First-principles data

- MnFe2Pt2Co in P4/mmm: DFT (PBEsol) electronic DOS in a window of about ±0.2 eV centered on the Fermi energy 0.703 states/eV per atom, degree of spin polarisation around E_F -40.39 %, largest local spin magnetic moment μ_spin 3.518 μB
- IrPd₃Ge₂Si₂ in P4mm, tetragonal: DFT (LDA) electronic DOS in a window of about ±0.2 eV centered on the Fermi energy 0.209 states/eV per atom